Calculated properties

Within DFT-PBE, paraelectric hexagonal YGaO3 is found to have a Debye temperature (elastic) of 515.3 K.

Within DFT-PBEsol, PtPdNi2Si4 in Pm is found to have a near-Fermi-level density of states (DOS, window half-width ≈ 0.2 eV) of 0.253 states/eV per atom.

cubic tantalum monocarbide in F-43m was studied in DFT-PBE, where its near-Fermi-level density of states (DOS, window half-width ≈ 0.2 eV) equals 0.355 states/eV per atom and its average v_F equals 7.001 10⁵ m/s.

Within DFT (LDA), trigonal N4 Nb2 Ta1 Ti1 in P3m1 (on the lattice of ZrTaNb2N4) is found to have a near-Fermi-level density of states (DOS, window half-width ≈ 0.2 eV) of 0.280 states/eV per atom.

Within DFT (r2SCAN), tetragonal Ba1 Cl1 P1 Sr1 in P4/mmm is found to have a bulk modulus B of 39 GPa.

Within PET-OMat-S (machine-learned potential), cubic Al4 Rh1 Ru3 in Im-3m (remark: without LO-TO splitting) is found to have a highest Γ-point phonon frequency of 344 cm⁻¹.

Within MACE-MPA-0 (machine-learned potential), orthorhombic Ca2 Ni3 O6 Sr1 in Cmmm is found to have a VRH shear modulus G of 56.60 GPa and a Young's modulus (Voigt–Reuss–Hill average) of 138.6 GPa.

SnReS4 in P3m1 was studied in r²SCAN+rVV10, where its near-Fermi-level density of states (DOS, window half-width ≈ 0.2 eV) equals 0.399 states/eV per atom, its DOS spin polarization near E_F equals 62.51 % and its largest atomic spin magnetic moment equals 0.894 μ_B.